We ran r²SCAN+rVV10 on Ba2LaBiO6 in C2/m and found that its crystallographic density Dx is 7.08 g/cm3, its formation energy ΔEcp relative to the most competing phases is -66 meV atom⁻¹ and its cohesion energy is 5.50 eV per atom. We ran r²SCAN on ZnAl2SiN4 in I-42m and found that its crystallographic density Dx is 4.09 g/cm3, its formation energy ΔEcp relative to the most competing phases is 8 meV atom⁻¹ and its cohesion energy is 5.35 eV per atom. We ran r²SCAN on Hf2CdN in P6_3/mmc and found that its crystallographic density Dx is 11.97 g/cm3, its formation energy ΔEcp relative to the most competing phases is 9 meV atom⁻¹, its cohesion energy is 5.66 eV per atom and its DOS(EF) is 0.33 per eV per atom. When Zr2Hg3In3 in P4mm is calculated with r²SCAN+rVV10, the crystallographic density Dx is 11.01 g/cm3, the formation energy ΔEcp relative to the most competing phases is 13 meV atom⁻¹, the cohesion energy is 3.07 eV per atom and the DOS(EF) is 0.28 per eV per atom.